Calculated properties

At the HSE06 hybrid DFT level, Ga4AlAs2Sb3 (Imm2) shows a longest distance from As to its first shell of neighbours of 2.514 Å. According to r2SCAN meta-GGA, LaY₅As₆ (C2/m, no. 12) (+1% biaxial strain parallel to (010)) has a longest distance from As to its first shell of neighbours of 3.034 Å and a strain normal to the (010) plane of -0.591 %. At the HSE06 hybrid DFT level, B₆As₅Sb (Pm, no. 6) (-3% biaxial strain parallel to (100)) shows a longest distance from As to its first shell of neighbours of 2.107 Å and a strain normal to the (100) plane of 1.026 %. According to DFT (PBEsol), uranium diarsenide (Pnma, no. 62) has a longest distance from As to its first shell of neighbours of 3.046 Å. At the HSE06 hybrid DFT level, Al5As3Se3 (Pmm2) (at 0.5 GPa) shows a longest distance from As to its first shell of neighbours of 2.460 Å and a change in volume of -0.956 %.